Q: What does LAK on r2SCAN geometries give for an O atom (bonded to 2 In, 1 Ga and 1 Zn; to 2 In and 1 Zn without the defect; 3.63 Å from the defect) at interstitial H (charge +1; as a hydroxyl; nearest metals Ga at 2.5 Å, Zn at 2.6 Å, Zn at 2.8 Å, In at 2.9 Å and In at 2.9 Å) in In-Ga-Zn oxide (amorphous, 2:3:1 metal atomic ratio) (remark: such values missed their lab check; a learned potential made the glass; the sign means little, as η is near 1)?
A: The nuclear quadrupole coupling constant C_Q of ¹⁷O is -1.26 MHz.